## vapor-phase conversion of Ta(C₂H₅)(CH₃)₃Cl and Zn(C₂H₅)₂ into Ta(C₂H₅)₂(CH₃)₃ and Zn(C₂H₅)Cl by exchange of ligands
transition-state theory with Eckart tunneling on r2SCAN-D4//ωB97X-D3(BJ) results
remark: not checked against measurements
log10 of the rate constant in cm³ molecule⁻¹ s⁻¹ (100 °C, high-pressure limit): -23.3
log10 of the rate constant in cm³ molecule⁻¹ s⁻¹ (200 °C, high-pressure limit): -22.3
log10 of the rate constant in cm³ molecule⁻¹ s⁻¹ (300 °C, high-pressure limit): -21.6
log10 of the rate constant in cm³ molecule⁻¹ s⁻¹ (400 °C, high-pressure limit): -21.0

## gas-phase protolysis Rh(EtCp)(cod) + HI → Rh(cod)I + EtCpH, EtCpH: 1-ethylcyclopentadiene, cod: 1,5-cyclooctadiene
transition-state theory with Eckart tunneling on r2SCAN-D4//ωB97X-D3(BJ) results
remark: the same calculation in ωB97M-V missed its lab check on rates
log10 of the rate constant in cm³ molecule⁻¹ s⁻¹ (100 °C, high-pressure limit): -16.6
log10 of the rate constant in cm³ molecule⁻¹ s⁻¹ (200 °C, high-pressure limit): -16.0
log10 of the rate constant in cm³ molecule⁻¹ s⁻¹ (300 °C, high-pressure limit): -15.6
log10 of the rate constant in cm³ molecule⁻¹ s⁻¹ (400 °C, high-pressure limit): -15.3

## the gas-phase insertion SiHCl3 + SiHCl → SiHCl2SiHCl2
transition-state theory with Eckart tunneling on PBE0-D3(BJ)//ωB97X-D3(BJ) results
remark: the same calculation in ωB97M-V missed its lab check on rates; may be far slower at low pressure
log10 of the rate constant in cm³ molecule⁻¹ s⁻¹ (100 °C, high-pressure limit): -13.0
log10 of the rate constant in cm³ molecule⁻¹ s⁻¹ (200 °C, high-pressure limit): -13.3
log10 of the rate constant in cm³ molecule⁻¹ s⁻¹ (300 °C, high-pressure limit): -13.4
log10 of the rate constant in cm³ molecule⁻¹ s⁻¹ (400 °C, high-pressure limit): -13.5

## the gas-phase protolysis WHCp2Cl + HCl → WCp2Cl2 + H2
transition-state theory with Eckart tunneling on r2SCAN-D4//ωB97X-D3(BJ) results
remark: the same calculation in ωB97M-V missed its lab check on rates
log10 of the rate constant in cm³ molecule⁻¹ s⁻¹ (100 °C, high-pressure limit): -31.8
log10 of the rate constant in cm³ molecule⁻¹ s⁻¹ (200 °C, high-pressure limit): -27.8
log10 of the rate constant in cm³ molecule⁻¹ s⁻¹ (300 °C, high-pressure limit): -25.1
log10 of the rate constant in cm³ molecule⁻¹ s⁻¹ (400 °C, high-pressure limit): -23.2

## gas-phase OA reaction Rh(hfac)(CO)₂ + HCl ⟶ RhH(hfac)Cl(CO)₂, hfac: hexafluoroacetylacetonate
transition-state theory with Eckart tunneling on r2SCAN-D4//ωB97X-D3(BJ) results
remark: the same calculation in ωB97M-V missed its lab check on rates; may be far slower at low pressure
log10 of the rate constant in cm³ molecule⁻¹ s⁻¹ (100 °C, high-pressure limit): -22.5
log10 of the rate constant in cm³ molecule⁻¹ s⁻¹ (200 °C, high-pressure limit): -20.5
log10 of the rate constant in cm³ molecule⁻¹ s⁻¹ (300 °C, high-pressure limit): -19.2
log10 of the rate constant in cm³ molecule⁻¹ s⁻¹ (400 °C, high-pressure limit): -18.2

## Rh(acac)(COD) + SiCl₄ → Rh(COD)Cl + SiCl₃OC(CH₃)(CHC(CH₃)(O)) (gas phase), acac: acetylacetonate, cod: 1,5-cyclooctadiene
transition-state theory with Eckart tunneling on r2SCAN-D4//ωB97X-D3(BJ) results
remark: not checked against measurements
log10 of the rate constant in cm³ molecule⁻¹ s⁻¹ (100 °C, high-pressure limit): -23.4
log10 of the rate constant in cm³ molecule⁻¹ s⁻¹ (200 °C, high-pressure limit): -21.8
log10 of the rate constant in cm³ molecule⁻¹ s⁻¹ (300 °C, high-pressure limit): -20.7
log10 of the rate constant in cm³ molecule⁻¹ s⁻¹ (400 °C, high-pressure limit): -20.0

## gas-phase protolysis Mo((CH3)3CN)2Cl2 + HI → Mo((CH3)3CN)2ClI + HCl
transition-state theory with Eckart tunneling on PW6B95-D3(BJ)//ωB97X-D3(BJ) results
remark: the same calculation in ωB97M-V missed its lab check on rates
log10 of the rate constant in cm³ molecule⁻¹ s⁻¹ (100 °C, high-pressure limit): -17.7
log10 of the rate constant in cm³ molecule⁻¹ s⁻¹ (200 °C, high-pressure limit): -16.8
log10 of the rate constant in cm³ molecule⁻¹ s⁻¹ (300 °C, high-pressure limit): -16.2
log10 of the rate constant in cm³ molecule⁻¹ s⁻¹ (400 °C, high-pressure limit): -15.7

## gas-phase reaction SiBr₄ + CH₃C(O)OH → SiBr₃OC(CH₃)(O) + HBr
transition-state theory with Eckart tunneling on r2SCAN-D4//ωB97X-D3(BJ) results
remark: the same calculation in ωB97M-V missed its lab check on rates; part of the path wasn't followed, so the barrier may be higher
log10 of the rate constant in cm³ molecule⁻¹ s⁻¹ (100 °C, high-pressure limit): -21.6
log10 of the rate constant in cm³ molecule⁻¹ s⁻¹ (200 °C, high-pressure limit): -20.2
log10 of the rate constant in cm³ molecule⁻¹ s⁻¹ (300 °C, high-pressure limit): -19.3
log10 of the rate constant in cm³ molecule⁻¹ s⁻¹ (400 °C, high-pressure limit): -18.6

## gas-phase reaction Pt(CH₃)₂(CO)₂ + HBr → Pt(CH₃)Br(CO)₂ + CH₄
transition-state theory with Eckart tunneling on PBE0-D3(BJ)//ωB97X-D3(BJ) results
remark: the same calculation in ωB97M-V missed its lab check on rates
log10 of the rate constant in cm³ molecule⁻¹ s⁻¹ (100 °C, high-pressure limit): -21.3
log10 of the rate constant in cm³ molecule⁻¹ s⁻¹ (200 °C, high-pressure limit): -19.7
log10 of the rate constant in cm³ molecule⁻¹ s⁻¹ (300 °C, high-pressure limit): -18.6
log10 of the rate constant in cm³ molecule⁻¹ s⁻¹ (400 °C, high-pressure limit): -17.8

## the gas-phase protolysis CrO2Cl2 + CH3CH(CH3)OH → CrO2(CH3CH(CH3)O)Cl + HCl
transition-state theory with Eckart tunneling on ωB97M-V//ωB97X-D3(BJ) results
remark: this method missed its lab check on rates
log10 of the rate constant in cm³ molecule⁻¹ s⁻¹ (100 °C, high-pressure limit): -22.5
log10 of the rate constant in cm³ molecule⁻¹ s⁻¹ (200 °C, high-pressure limit): -21.0
log10 of the rate constant in cm³ molecule⁻¹ s⁻¹ (300 °C, high-pressure limit): -20.0
log10 of the rate constant in cm³ molecule⁻¹ s⁻¹ (400 °C, high-pressure limit): -19.3

## abstraction reaction RhCl₃ + GeH₃ → RhCl₂ + GeH₃Cl in the gas phase
transition-state theory with Eckart tunneling on PBE0-D3(BJ)//ωB97X-D3(BJ) results
remark: not checked against measurements; in ωB97M-V at 300 °C it's limited by collisions, so only an upper bound; a ground state's spin is unsure; needs a change of spin, so may be far slower; overstated, as the saddle lies below the reactants
log10 of the rate constant in cm³ molecule⁻¹ s⁻¹ (100 °C, doublet path, high-pressure limit): -9.5
log10 of the rate constant in cm³ molecule⁻¹ s⁻¹ (200 °C, doublet path, high-pressure limit): -9.5
log10 of the rate constant in cm³ molecule⁻¹ s⁻¹ (300 °C, doublet path, high-pressure limit): -9.4
log10 of the rate constant in cm³ molecule⁻¹ s⁻¹ (400 °C, doublet path, high-pressure limit): -9.4

## the gas-phase ligand exchange Mo(CH3)3Cl2 + Al(CH3)3 → Mo(CH3)4Cl + Al(CH3)2Cl
transition-state theory with Eckart tunneling on PW6B95-D3(BJ)//ωB97X-D3(BJ) results
remark: not checked against measurements; a lower saddle may exist; overstated, as the saddle lies below the reactants
log10 of the rate constant in cm³ molecule⁻¹ s⁻¹ (100 °C, high-pressure limit): -13.6
log10 of the rate constant in cm³ molecule⁻¹ s⁻¹ (200 °C, high-pressure limit): -13.9
log10 of the rate constant in cm³ molecule⁻¹ s⁻¹ (300 °C, high-pressure limit): -14.0
log10 of the rate constant in cm³ molecule⁻¹ s⁻¹ (400 °C, high-pressure limit): -14.1

## gas-phase protolysis Ru(C2H5)Cp(CO)2 + H2O2 → Ru(OOH)Cp(CO)2 + C2H6
transition-state theory with Eckart tunneling on PBE0-D3(BJ)//ωB97X-D3(BJ) results
remark: the same calculation in ωB97M-V missed its lab check on rates
log10 of the rate constant in cm³ molecule⁻¹ s⁻¹ (100 °C, high-pressure limit): -35.5
log10 of the rate constant in cm³ molecule⁻¹ s⁻¹ (200 °C, high-pressure limit): -31.1
log10 of the rate constant in cm³ molecule⁻¹ s⁻¹ (300 °C, high-pressure limit): -28.1
log10 of the rate constant in cm³ molecule⁻¹ s⁻¹ (400 °C, high-pressure limit): -26.0

## abstraction reaction CrO₂Cl₂ + SiH₃ → CrO₂Cl + SiH₃Cl in the gas phase
transition-state theory with Eckart tunneling on PBE0-D3(BJ)//ωB97X-D3(BJ) results
remark: not checked against measurements; overstated, as the saddle lies below the reactants
log10 of the rate constant in cm³ molecule⁻¹ s⁻¹ (100 °C, high-pressure limit): -9.8
log10 of the rate constant in cm³ molecule⁻¹ s⁻¹ (200 °C, high-pressure limit): -10.4
log10 of the rate constant in cm³ molecule⁻¹ s⁻¹ (300 °C, high-pressure limit): -10.7
log10 of the rate constant in cm³ molecule⁻¹ s⁻¹ (400 °C, high-pressure limit): -11.0

## oxidative addition [Rh(Me-amd)(CO)₂] + HI → [RhH(Me-amd)I(CO)₂] in the gas phase, Me-amd: N,N'-dimethylacetamidinate
transition-state theory with Eckart tunneling on PW6B95-D3(BJ)//ωB97X-D3(BJ) results
remark: the same calculation in ωB97M-V missed its lab check on rates; may be far slower at low pressure
log10 of the rate constant in cm³ molecule⁻¹ s⁻¹ (100 °C, high-pressure limit): -16.1
log10 of the rate constant in cm³ molecule⁻¹ s⁻¹ (200 °C, high-pressure limit): -15.6
log10 of the rate constant in cm³ molecule⁻¹ s⁻¹ (300 °C, high-pressure limit): -15.3
log10 of the rate constant in cm³ molecule⁻¹ s⁻¹ (400 °C, high-pressure limit): -15.1

## (EtCp)Rh(CO)2 + HCl gas-phase protolysis to RhCl(CO)₂ + EtCpH, EtCpH: 1-ethylcyclopentadiene
transition-state theory with Eckart tunneling on r2SCAN-D4//ωB97X-D3(BJ) results
remark: the same calculation in ωB97M-V missed its lab check on rates
log10 of the rate constant in cm³ molecule⁻¹ s⁻¹ (100 °C, high-pressure limit): -24.9
log10 of the rate constant in cm³ molecule⁻¹ s⁻¹ (200 °C, high-pressure limit): -22.5
log10 of the rate constant in cm³ molecule⁻¹ s⁻¹ (300 °C, high-pressure limit): -20.9
log10 of the rate constant in cm³ molecule⁻¹ s⁻¹ (400 °C, high-pressure limit): -19.8

## gas-phase reaction Ta(CH₃)₃Cl₂ + HCOOH → Ta(HCOO)(CH₃)₂Cl₂ + CH₄
transition-state theory with Eckart tunneling on r2SCAN-D4//ωB97X-D3(BJ) results
remark: the same calculation in ωB97M-V missed its lab check on rates
log10 of the rate constant in cm³ molecule⁻¹ s⁻¹ (100 °C, high-pressure limit): -16.0
log10 of the rate constant in cm³ molecule⁻¹ s⁻¹ (200 °C, high-pressure limit): -15.9
log10 of the rate constant in cm³ molecule⁻¹ s⁻¹ (300 °C, high-pressure limit): -15.7
log10 of the rate constant in cm³ molecule⁻¹ s⁻¹ (400 °C, high-pressure limit): -15.6

## gas-phase reaction BBr₂OCH₃ + CH₃OH → BBr(OCH₃)₂ + HBr
transition-state theory with Eckart tunneling on CCSD(T)//ωB97X-D3(BJ) results
remark: the same calculation in ωB97M-V missed its lab check on rates; its basis overbinds saddles with such heavy atoms, so the barrier is probably too low
log10 of the rate constant in cm³ molecule⁻¹ s⁻¹ (100 °C, high-pressure limit): -16.3
log10 of the rate constant in cm³ molecule⁻¹ s⁻¹ (200 °C, high-pressure limit): -16.0
log10 of the rate constant in cm³ molecule⁻¹ s⁻¹ (300 °C, high-pressure limit): -15.8
log10 of the rate constant in cm³ molecule⁻¹ s⁻¹ (400 °C, high-pressure limit): -15.6

## gas-phase abstraction Hf(N(CH3)2)3Cp + CH3 → Hf(CH3NCH2)(N(CH3)2)2Cp + CH4
transition-state theory with Eckart tunneling on r2SCAN-D4//ωB97X-D3(BJ) results
remark: not checked against measurements
log10 of the rate constant in cm³ molecule⁻¹ s⁻¹ (100 °C, high-pressure limit): -15.3
log10 of the rate constant in cm³ molecule⁻¹ s⁻¹ (200 °C, high-pressure limit): -15.0
log10 of the rate constant in cm³ molecule⁻¹ s⁻¹ (300 °C, high-pressure limit): -14.7
log10 of the rate constant in cm³ molecule⁻¹ s⁻¹ (400 °C, high-pressure limit): -14.5

## gas-phase abstraction Si(CH3)3(N(CH3)2) + CF3 → Si(CH2)(CH3)2(N(CH3)2) + CHF3
transition-state theory with Eckart tunneling on PBE0-D3(BJ)//ωB97X-D3(BJ) results
log10 of the rate constant in cm³ molecule⁻¹ s⁻¹ (100 °C, high-pressure limit): -16.7
log10 of the rate constant in cm³ molecule⁻¹ s⁻¹ (200 °C, high-pressure limit): -16.3
log10 of the rate constant in cm³ molecule⁻¹ s⁻¹ (300 °C, high-pressure limit): -16.0
log10 of the rate constant in cm³ molecule⁻¹ s⁻¹ (400 °C, high-pressure limit): -15.7

## the gas-phase abstraction Ru(cod)(CO)3 + CH3 → Ru(cyclo[CH2CH2CHCHCH2CHCHCH])(CO)3 + CH4, cod: 1,5-cyclooctadiene
transition-state theory with Eckart tunneling on PW6B95-D3(BJ)//ωB97X-D3(BJ) results
remark: not checked against measurements
log10 of the rate constant in cm³ molecule⁻¹ s⁻¹ (100 °C, high-pressure limit): -15.7
log10 of the rate constant in cm³ molecule⁻¹ s⁻¹ (200 °C, high-pressure limit): -15.2
log10 of the rate constant in cm³ molecule⁻¹ s⁻¹ (300 °C, high-pressure limit): -14.9
log10 of the rate constant in cm³ molecule⁻¹ s⁻¹ (400 °C, high-pressure limit): -14.6

## vapor-phase conversion of MoOCl₃ and SiH₂Cl₂ into MoH(O)Cl₂ and SiHCl₃ by exchange of ligands
transition-state theory with Eckart tunneling on PBE0-D3(BJ)//ωB97X-D3(BJ) results
remark: not checked against measurements
log10 of the rate constant in cm³ molecule⁻¹ s⁻¹ (100 °C, high-pressure limit): -21.3
log10 of the rate constant in cm³ molecule⁻¹ s⁻¹ (200 °C, high-pressure limit): -20.1
log10 of the rate constant in cm³ molecule⁻¹ s⁻¹ (300 °C, high-pressure limit): -19.4
log10 of the rate constant in cm³ molecule⁻¹ s⁻¹ (400 °C, high-pressure limit): -18.8

## gas-phase protolysis MoHCp(CO)3 + N2H4 → Mo(NH2NH)Cp(CO)3 + H2
transition-state theory with Eckart tunneling on ωB97M-V//ωB97X-D3(BJ) results
remark: this method missed its lab check on rates; part of the path wasn't followed, so the barrier may be higher
log10 of the rate constant in cm³ molecule⁻¹ s⁻¹ (100 °C, high-pressure limit): -48.6
log10 of the rate constant in cm³ molecule⁻¹ s⁻¹ (200 °C, high-pressure limit): -41.3
log10 of the rate constant in cm³ molecule⁻¹ s⁻¹ (300 °C, high-pressure limit): -36.5
log10 of the rate constant in cm³ molecule⁻¹ s⁻¹ (400 °C, high-pressure limit): -33.0

## gas-phase reaction Ti(NH₂)₃F + NH₃ → Ti(NH₂)₄ + HF
transition-state theory with Eckart tunneling on PBE0-D3(BJ)//ωB97X-D3(BJ) results
remark: the same calculation in ωB97M-V missed its lab check on rates
log10 of the rate constant in cm³ molecule⁻¹ s⁻¹ (100 °C, high-pressure limit): -25.5
log10 of the rate constant in cm³ molecule⁻¹ s⁻¹ (200 °C, high-pressure limit): -22.1
log10 of the rate constant in cm³ molecule⁻¹ s⁻¹ (300 °C, high-pressure limit): -20.3
log10 of the rate constant in cm³ molecule⁻¹ s⁻¹ (400 °C, high-pressure limit): -19.2

## gas-phase abstraction Ni(Me-amd)2 + H → Ni(CH3NC(CH2)NCH3)(Me-amd) + H2, Me-amd: N,N'-dimethylacetamidinate
transition-state theory with Eckart tunneling on r2SCAN-D4//ωB97X-D3(BJ) results
remark: not checked against measurements
log10 of the rate constant in cm³ molecule⁻¹ s⁻¹ (100 °C, high-pressure limit): -10.4
log10 of the rate constant in cm³ molecule⁻¹ s⁻¹ (200 °C, high-pressure limit): -10.4
log10 of the rate constant in cm³ molecule⁻¹ s⁻¹ (300 °C, high-pressure limit): -10.4
log10 of the rate constant in cm³ molecule⁻¹ s⁻¹ (400 °C, high-pressure limit): -10.3

## gas-phase reaction SiHBr₃ + H₂ → SiH₂Br₂ + HBr
transition-state theory with Eckart tunneling on r2SCAN-D4//ωB97X-D3(BJ) results
remark: the same calculation in ωB97M-V missed its lab check on rates
log10 of the rate constant in cm³ molecule⁻¹ s⁻¹ (100 °C, high-pressure limit): -40.7
log10 of the rate constant in cm³ molecule⁻¹ s⁻¹ (200 °C, high-pressure limit): -34.5
log10 of the rate constant in cm³ molecule⁻¹ s⁻¹ (300 °C, high-pressure limit): -30.4
log10 of the rate constant in cm³ molecule⁻¹ s⁻¹ (400 °C, high-pressure limit): -27.6

## vapor-phase conversion of WBr₅ and GeH₄ into WHBr₄ and GeH₃Br by exchange of ligands
transition-state theory with Eckart tunneling on PW6B95-D3(BJ)//ωB97X-D3(BJ) results
remark: not checked against measurements; strong spin-orbit coupling is left out
log10 of the rate constant in cm³ molecule⁻¹ s⁻¹ (100 °C, high-pressure limit): -22.2
log10 of the rate constant in cm³ molecule⁻¹ s⁻¹ (200 °C, high-pressure limit): -20.5
log10 of the rate constant in cm³ molecule⁻¹ s⁻¹ (300 °C, high-pressure limit): -19.3
log10 of the rate constant in cm³ molecule⁻¹ s⁻¹ (400 °C, high-pressure limit): -18.4

## vapor-phase conversion of TaH₃Cl₂ and SiH₄ into TaH₄Cl and SiH₃Cl by exchange of ligands
transition-state theory with Eckart tunneling on r2SCAN-D4//ωB97X-D3(BJ) results
remark: not checked against measurements
log10 of the rate constant in cm³ molecule⁻¹ s⁻¹ (100 °C, high-pressure limit): -26.5
log10 of the rate constant in cm³ molecule⁻¹ s⁻¹ (200 °C, high-pressure limit): -23.0
log10 of the rate constant in cm³ molecule⁻¹ s⁻¹ (300 °C, high-pressure limit): -21.4
log10 of the rate constant in cm³ molecule⁻¹ s⁻¹ (400 °C, high-pressure limit): -20.2

## gas-phase reaction Hf(CH3)2Cp2 + HOSiH2OSiH2OH → Hf(OSiH2OSiH2OH)(CH3)Cp2 + CH4, path: direct proton transfer from the second OH; second reactant: a molecular model of a pair of neighbouring silanols; surface modeled: silica
transition-state theory with Eckart tunneling on PW6B95-D3(BJ)//ωB97X-D3(BJ) results
remark: not checked against measurements
log10 of the rate constant in cm³ molecule⁻¹ s⁻¹ (100 °C, high-pressure limit): -17.9
log10 of the rate constant in cm³ molecule⁻¹ s⁻¹ (200 °C, high-pressure limit): -17.9
log10 of the rate constant in cm³ molecule⁻¹ s⁻¹ (300 °C, high-pressure limit): -17.9
log10 of the rate constant in cm³ molecule⁻¹ s⁻¹ (400 °C, high-pressure limit): -17.8

## Ir(hfac)(CO)₂ + SiH₄ → IrH(SiH₃)(hfac)(CO)₂ (gas phase, oxidative addition), hfac: hexafluoroacetylacetonate
transition-state theory with Eckart tunneling on PW6B95-D3(BJ)//ωB97X-D3(BJ) results
remark: the same calculation in ωB97M-V missed its lab check on rates; may be far slower at low pressure
log10 of the rate constant in cm³ molecule⁻¹ s⁻¹ (100 °C, high-pressure limit): -21.3
log10 of the rate constant in cm³ molecule⁻¹ s⁻¹ (200 °C, high-pressure limit): -19.6
log10 of the rate constant in cm³ molecule⁻¹ s⁻¹ (300 °C, high-pressure limit): -18.4
log10 of the rate constant in cm³ molecule⁻¹ s⁻¹ (400 °C, high-pressure limit): -17.6

## gas-phase reaction WF₄I₂ + HI → WF₃I₃ + HF
transition-state theory with Eckart tunneling on CCSD(T)//ωB97X-D3(BJ) results
remark: the same calculation in ωB97M-V missed its lab check on rates; its basis overbinds saddles with such heavy atoms, so the barrier is probably too low
log10 of the rate constant in cm³ molecule⁻¹ s⁻¹ (100 °C, high-pressure limit): -28.7
log10 of the rate constant in cm³ molecule⁻¹ s⁻¹ (200 °C, high-pressure limit): -25.4
log10 of the rate constant in cm³ molecule⁻¹ s⁻¹ (300 °C, high-pressure limit): -23.3
log10 of the rate constant in cm³ molecule⁻¹ s⁻¹ (400 °C, high-pressure limit): -21.7

## the gas-phase protolysis Ta(CH3)3Cl2 + CH3OH → Ta(CH3O)(CH3)3Cl + HCl
transition-state theory with Eckart tunneling on CCSD(T)//ωB97X-D3(BJ) results
remark: the same calculation in ωB97M-V missed its lab check on rates; its basis overbinds saddles with such heavy atoms, so the barrier is probably too low
log10 of the rate constant in cm³ molecule⁻¹ s⁻¹ (100 °C, high-pressure limit): -16.9
log10 of the rate constant in cm³ molecule⁻¹ s⁻¹ (200 °C, high-pressure limit): -16.3
log10 of the rate constant in cm³ molecule⁻¹ s⁻¹ (300 °C, high-pressure limit): -15.8
log10 of the rate constant in cm³ molecule⁻¹ s⁻¹ (400 °C, high-pressure limit): -15.4